First-principles data

- reaction NiCp2* → Ni(cyclo[CCHCHCHCH])(Cp)* + H* on Ni/Si-terminated NiSi(111) precovered with 2.6 H per nm², A = 1.54 nm²: harmonic transition-state theory on r2SCAN+rVV10//rev-vdW-DF2 (remark: the same calculation in rev-vdW-DF2 missed its lab check on clean surfaces' barriers; may be too fast, as any rise to the separated fragments isn't counted) log10 of the forward rate constant in s⁻¹ at 200 °C 6.0, log10 of the forward rate constant in s⁻¹ at 300 °C 7.4, log10 of the forward rate constant in s⁻¹ at 400 °C 8.4
- beta-molybdenum disilicide (P6222, no. 180), Si-site Br (Br_Si): HSE06 hybrid DFT (remark: this charge state isn't settled) Br–Mo nearest-neighbour bond length for charge +1 2.47 Å, Br off-site displacement, q = +1 0.22 Å, Br–Mo nearest-neighbour bond length for charge -1 2.45 Å, Br off-site displacement, q = -1 0.23 Å, Br–Mo nearest-neighbour bond length for charge -3 2.59 Å, Br off-site displacement, q = -3 0.14 Å
- monoclinic HfO2(-111) hydroxylated to 2.3 bridged and 2.3 terminal OH groups/nm², Cl atom (bonded to Si, and to Hf of the surface; Cl-Si 2.26 Å, Cl-surface Hf 2.70 Å) of intact adsorbed SiCl4, areal coverage of 0.76 per square nanometer: PBEsol ΔSCF on r2SCAN+rVV10 geometries (remark: not checked against measurements; at best metastable, as a reacted form is lower) chemical shift ΔEb of the chlorine 2p3/2 binding energy relative to chlorine bonded to silicon in SiCl4 vapour -2.54 eV
- zinc-blende SiGe (F-43m), vacancy of Si, an ordered alloy, net spin 1 μB at charge +1 and 0 μB at charge 0: HSE06 hybrid DFT (remark: the spin is unsure) total mass-weighted distortion ΔQ (+1/0) 5.01 amu^½ Å, max. atomic displacement, +1/0 0.24 Å